Calculated properties

Calculations on triclinic CrFe3Ni2Li4O10 [No. 2] with r2SCAN+U yield a density of 4.85 g/cm³ and an energy above competing phases of 33 meV/atom.
With r2SCAN+rVV10, we obtain for hexagonal Ga2Ag3P3 [No. 173] a density of 5.90 g/cm³, an energy above competing phases of 238 meV/atom, a cohesive energy of 3.30 eV/atom and a states at Fermi level of 0.29 per eV per atom.
With rev-vdW-DF2, we obtain for hexagonal Mg3Sb2S [No. 187] a density of 3.35 g/cm³ and a states at Fermi level of 0.286 per eV per atom.
Calculations on triclinic ZrNO4 [No. 2] with r2SCAN+rVV10 yield a density of 3.89 g/cm³, an energy above competing phases of 58 meV/atom and a cohesive energy of 5.66 eV/atom.
Calculations on triclinic Sc2Mg2Te5 [No. 2] with r2SCAN+rVV10 yield a density of 5.04 g/cm³, an energy above competing phases of 30 meV/atom and a cohesive energy of 3.96 eV/atom.
Calculations on monoclinic SnCoBi2O6 [No. 4] with r2SCAN+U+rVV10 yield a density of 8.90 g/cm³ and an energy above competing phases of 43 meV/atom.
With r²SCAN, we obtain for LaZnO2 [P21/m] a density of 6.71 g/cm³, an energy above competing phases of 73 meV/atom, a cohesive energy of 5.41 eV/atom and a states at Fermi level of 0.02 per eV per atom.
With r²SCAN, we obtain for AgInS2 [P3m1] a density of 5.49 g/cm³, an energy above competing phases of 30 meV/atom and a cohesive energy of 3.34 eV/atom. Experimentally, AgInS2 (chalcopyrite, I-42d) has a density of 5 g/cm³ (low-temperature form).
With r²SCAN, we obtain for CoZn2Si [P21] a density of 7.16 g/cm³, an energy above competing phases of 52 meV/atom, a cohesive energy of 3.27 eV/atom and a states at Fermi level of 0.24 per eV per atom.
Calculations on monoclinic Ni3Zn3Cd2Mg13O21 [No. 8] with r2SCAN+U yield a density of 5.09 g/cm³ and an energy above competing phases of 49 meV/atom.
Calculations on orthorhombic Fr6Te2S [No. 62] with r2SCAN+rVV10 yield a density of 6.10 g/cm³ and an energy above competing phases of 10 meV/atom.
Calculations on monoclinic Al2ZnB2ON4 [No. 4] with r²SCAN yield a density of 3.63 g/cm³ and a cohesive energy of 5.79 eV/atom.
With r²SCAN, we obtain for tetragonal Mo2ThInN5 [No. 129] a density of 8.61 g/cm³, an energy above competing phases of 314 meV/atom, a cohesive energy of 5.39 eV/atom and a states at Fermi level of 0.29 per eV per atom.
Calculations on orthorhombic Ge2ON2 [No. 36] with r²SCAN yield a density of 4.55 g/cm³, an energy above competing phases of 4 meV/atom and a cohesive energy of 4.69 eV/atom.
Calculations on rhombohedral Bi2Sb2Po2Te [No. 166] with r²SCAN yield a density of 8.08 g/cm³, an energy above competing phases of 3 meV/atom, a cohesive energy of 2.46 eV/atom and a states at Fermi level of 0.01 per eV per atom.
With r²SCAN, we obtain for tetragonal Be2TeSe [No. 122] a density of 4.71 g/cm³, an energy above competing phases of 28 meV/atom and a cohesive energy of 3.77 eV/atom.
With r2SCAN+U, we obtain for CuO [C2/c] a density of 6.64 g/cm³. Measurements on CuO (monoclinic, C2/c) find a density of 6.4 g/cm³ (298 K).
With r²SCAN, we obtain for cubic Be3Mn [No. 221] a density of 3.93 g/cm³, an energy above competing phases of 72 meV/atom, a cohesive energy of 3.77 eV/atom and a states at Fermi level of 0.32 per eV per atom.
With r²SCAN, we obtain for trigonal Cu2WScC [No. 143] a density of 9.29 g/cm³, an energy above competing phases of 165 meV/atom, a cohesive energy of 5.62 eV/atom and a states at Fermi level of 0.47 per eV per atom.
With r²SCAN, we obtain for Tl2MoSe4 [I-42m] a density of 5.73 g/cm³, an energy above competing phases of 59 meV/atom and a cohesive energy of 3.32 eV/atom.
With r2SCAN+U, we obtain for orthorhombic MoMn2MgO6 [No. 33] a density of 4.71 g/cm³.
With r²SCAN, we obtain for Hf5C2 [Cm] a density of 12.74 g/cm³, an energy above competing phases of 19 meV/atom, a cohesive energy of 7.36 eV/atom and a states at Fermi level of 0.40 per eV per atom.
Calculations on orthorhombic IrCu2O5 [No. 65] with r²SCAN yield a density of 6.52 g/cm³, an energy above competing phases of 100 meV/atom, a cohesive energy of 4.30 eV/atom and a states at Fermi level of 0.17 per eV per atom.
Calculations on trigonal Bi3Tl4Li8Sb [No. 164] with r2SCAN+rVV10 yield a density of 7.51 g/cm³, an energy above competing phases of 44 meV/atom, a cohesive energy of 2.46 eV/atom and a states at Fermi level of 0.01 per eV per atom.